freestanding 2H-phase WS2 monolayer with one S atom replaced by F under 4% in-plane biaxial tension / dielectric-dependent range-separated hybrid r²SCAN (remark: such values missed their lab check) / transition level above valence band (+1/0): 0.79 eV / transition level below conduction band (+1/0): 1.12 eV / transition level relative to the vacuum level (+1/0): -5.38 eV
Al4Sb3As (space group P-43m, no. 215), substitutional W impurity at the Al site (W_Al), an ordered alloy / DD-RSH-CAM (remark: spin-orbit coupling matters here, and is left out; less sure for a partly filled d or f shell) / transition level above valence band (+1/0): 0.63 eV / transition level below conduction band (+1/0): 0.84 eV
PbZrO3 (space group Pbam), Bi on Zr's site / G₀W₀@r²SCAN + r²SCAN relaxation energies (remark: spin-orbit coupling matters here, and is left out; the host's gap is unsure; not converged with the cell's size; not checked against measurements) / transition level above valence band (-1/-3): 3.72 eV
3C-carborundum (space group F-43m, no. 216), substitutional Fe impurity at the Si site (Fe_Si), net spin 2 μB at charge +2 and 1 μB at charge +1 / HSE (remark: the spin is unsure) / transition level above valence band (+2/+1): 0.14 eV / transition level below conduction band (+2/+1): 2.09 eV
GaAl7N8 (space group Cm), Ir on Al's site, an ordered alloy, on the 4b site with 4 N neighbours at a mean 1.89 Å / HSE (remark: spin-orbit coupling matters here, and is left out; less sure for a partly filled d or f shell; the host's gap may be too narrow) / transition level above valence band (+2/+1): 1.49 eV / transition level below conduction band (+2/+1): 3.74 eV / transition level above valence band (+1/0): 2.19 eV / transition level below conduction band (+1/0): 3.04 eV / transition level above valence band (0/-1): 3.17 eV / transition level below conduction band (0/-1): 2.06 eV
β-trisilicon tetranitride, B–Ge complex (B_Si–Ge_Si), in its lowest form at each charge / r²SCAN (remark: not checked against measurements) / transition level above valence band (0/-1): 0.38 eV / pressure coefficient of the transition level's height above the valence band (0/-1): -1 meV/GPa / pressure coefficient of the transition level's depth below the conduction band (0/-1): 15 meV/GPa
MgZnSe2 (space group P-4m2, no. 115), substitutional Rh impurity at the Mg site (Rh_Mg), an ordered alloy / r²SCAN+rVV10 with HSE06 band edges (remark: less sure for a partly filled d or f shell; a charge may not be stable; the host's gap may be too narrow) / transition level above valence band (+2/+1): 0.30 eV / transition level below conduction band (+2/+1): 2.64 eV
clausthalite (lead monoselenide), Ta at an interstitial site (Ta_i) / HSE (remark: a lower state may be missing; spin-orbit coupling matters here, and is left out; less sure for a partly filled d or f shell; an unsure finite-size correction; this method missed its lab check) / transition level above valence band (+5/+4): 0.54 eV / transition level below conduction band (+5/+4): 0.18 eV
monoclinic HfO2 (space group P21/c), Mg on Hf's site next to Ti on Hf's site, net spin 0 μB at charge -2 and 1 μB at charge -3 / DD-r²SCAN (remark: the pair isn't bound at some charges) / transition level above valence band (-2/-3): 4.68 eV / transition level below conduction band (-2/-3): 1.90 eV
gallium monoarsenide, Ni at an interstitial site (Ni_i), in its lowest form at each charge / DD-r²SCAN / transition level above valence band (+1/0): 0.36 eV / pressure coefficient of the transition level's height above the valence band (+1/0): 0 meV/GPa / pressure coefficient of the transition level's depth below the conduction band (+1/0): 113 meV/GPa
CuAu-ordered GaAlAs2, substitutional K impurity at the Al site (K_Al), an ordered alloy / DD-RSH-CAM / transition level above valence band (-1/-2): 1.06 eV / transition level below conduction band (-1/-2): 0.95 eV
cubic diamond (carbon), Be–Be complex (Be_C–Be_C), in its lowest form at each charge / HSE / transition level above valence band (0/-1): 1.23 eV / pressure coefficient of the transition level's height above the valence band (0/-1): 6 meV/GPa / pressure coefficient of the transition level's depth below the conduction band (0/-1): 0 meV/GPa
aluminium nitride, Ti–H complex (Ti_Al–H_i), net spin 1 μB at charge +1 and 0 μB at charge 0, in a metastable form at charge 0 / DD-r²SCAN (remark: one charge is never the lowest (negative U); a lower electronic state was found) / transition level above valence band (+1/0): 5.54 eV / transition level below conduction band (+1/0): 1.11 eV
amorphous Zn2SiO4 with one added Ni atom, mean over cells' lowest sites / HSE06 on r²SCAN geometries (remark: not checked against measurements; a learned potential made the glass; charge or spin leaves the guest in some cells; an electronic state is unsure) / transition level above valence band (+1/0): 3.60 eV / transition level above valence band (0/-1): 3.67 eV
InAl7N8 (space group Cm), Sr on In's site, an ordered alloy / DD-RSH-CAM (remark: a charge may not be stable; this method missed its lab check) / transition level above valence band (+2/+1): 0.73 eV / transition level below conduction band (+2/+1): 4.49 eV / transition level above valence band (+1/0): 1.36 eV / transition level below conduction band (+1/0): 3.86 eV / transition level above valence band (0/-1): 2.11 eV / transition level below conduction band (0/-1): 3.11 eV
amorphous AlN with one added Co atom, mean over cells' lowest sites / r²SCAN+rVV10 on r²SCAN geometries (remark: not checked against measurements; a learned potential made the glass; an electronic state is unsure; charge or spin leaves the guest in some cells; inside a band) / transition level above valence band (+3/+2): -0.28 eV